Simulation summary

| Formula | Symmetry | Method | Remark | Energy of mixing from Rb2SnBr6 and Rb2SnCl6 in the Fm-3m structure [meV/atom] |
|---|---|---|---|---|
| Rb2SnBr2Cl4 | #139 | AM05 | doubtful: it includes the strain energy of another functional's geometry | 3.110 |